Within r²SCAN+D3(BJ), a sheet of MoSeTe (space group R3m) (2 layers) is found to have a mean distance to the nearest neighbour of 2.598 Å, a height between the outermost atoms of 10.22 Å and a mean spacing of the layers of 6.768 Å.

The (110) facet of α-SnS (7.6 Å film) was studied in GGA-PBE, where its mean distance to the nearest neighbour equals 2.598 Å, its distance between the film's outermost nuclei equals 6.486 Å and its shortest distance between two atoms equals 2.548 Å.

A sheet of BP (space group Fmm2) (1 layer) was studied in rev-vdW-DF2, where its mean distance to the nearest neighbour equals 1.855 Å, its height between the outermost atoms equals 0.000 Å and its lattice constant a equals 3.213 Å.

The (100) facet of strontium tin phosphide SrSnP (space group No. 129) (10.8 Å film) was studied in GGA-PBEsol, where its mean distance to the nearest neighbour equals 2.632 Å, its distance between the film's outermost nuclei equals 8.610 Å and its shortest distance between two atoms equals 2.411 Å.

Within LDA, the (110) facet of zinc-blende CdO (7.1 Å film) is found to have a mean distance to the nearest neighbour of 2.107 Å, a distance between the film's outermost nuclei of 5.401 Å and a shortest distance between two atoms of 2.062 Å.

The (110) surface of SrHg (space group Pm-3m) (5.7 Å film) was studied in GGA-PBE, where its mean distance to the nearest neighbour equals 3.320 Å, its distance between the film's outermost nuclei equals 2.880 Å and its shortest distance between two atoms equals 3.320 Å.

A sheet of Mo4Se3STe4 was studied in GGA-PBEsol, where its mean distance to the nearest neighbour equals 2.542 Å, its height between the outermost atoms equals 3.525 Å, its lattice constant a equals 6.725 Å, its mean distance from S to its 3 nearest neighbours equals 2.402 Å and its mean distance from Se to its 3 nearest neighbours equals 2.534 Å.

Within GGA-PBE, the (11-20) facet of TiNbCN (space group No. 160) (6.2 Å film) is found to have a mean distance to the nearest neighbour of 2.051 Å, a distance between the film's outermost nuclei of 4.680 Å and a shortest distance between two atoms of 1.971 Å.